crystal, system, theory, remark, combined adsorption energy E_ads of both molecules in the pre-reaction complex (negative if favourable) [eV], reaction energy ΔEr (free reactants → free products) [eV], adsorbed product complex energy with respect to the isolated reactants [eV], combined desorption energy of the two volatile products [eV]
α-cristobalite SiO2(101) with 4.9 Si-H per nm², "etch step (*O)3SiH + HF(g) + NH3(g) → (*O)3SiF + H2(g) + NH3(g) (HF replacing H, with NH3 as the proton's relay), 1.63 nm² cell", RPBE//r2SCAN+rVV10, not checked against measurements, -0.33, -1.24, -1.13, -0.10